calcium fluoride (Pnma), substitutional W on the Ca site, substituted fraction x = 1/8 | DSH | calculated occupied-unoccupied gap: 5.666 eV | net spin magnetization integrated over the cell: 4 Bohr magnetons | largest on-site spin moment: 3.113 Bohr magnetons
Fe2Ir2Mn2AlGa (P-4m2) | DFT (PBEsol) | energy of mixing ΔE_mix (reference states: FeIrMnGa and FeIrMnAl, both in space group F-43m): -1.798 meV/atom
Ru4PdSi5 (P4/mmm), (110) surface, 6.2 Å film | HISS | calculated energy band gap: 0.0 eV
m-lanthanum vanadate, substitutional Ti on the vanadium site, substituted fraction x = 1/4 | hybrid DFT (HSE06) | cell length a: 6.795 angstrom | length of lattice vector b: 7.217 angstrom | c: 8.411 angstrom | ⟨dNN⟩ (dopant site, 4-fold coordination): 1.820 angstrom | relative change in mean atomic volume: 1.591 %
CaAgZnSi2 (I-4m2), substitutional Ni on the Ag site, substituted fraction x = 1/5 | DFT (PBEsol) | ΔE_sub: -0.9 eV
NbMnRuIr (F-43m) | PBEsol+SOC | magnetic moment per atom: 1.2 μB per atom
ScGeNbO6 (P42nm), neutral vacant Ge site, 36-atom cell, chemical potentials of the pure elements | DFT (r2SCAN) | formation enthalpy: 11.3 eV
lithium bromide, slab model of the (11-20) surface, thickness ~8 Å, F replacing the outermost Br atoms | DFT (PBEsol) | EA: 1.5 eV
MnSbTe (P3m1) | rVV10 | mean atomic volume: 25 Å³ per atom
ZrNiCuAl (P-3m1) | hybrid DFT (HSE06) | N(E) within ~0.4 eV of EF: 0.392 states/eV per atom
LaGa4Al (110) surface (Cmcm), 8.6 Å thick | DFT (r2SCAN) | E_vac − EF: 3.3 eV
D0a TiCu3 (100) surface, 6.4 Å thick | r²SCAN+D3(BJ) | E_vac − EF: 4.6 eV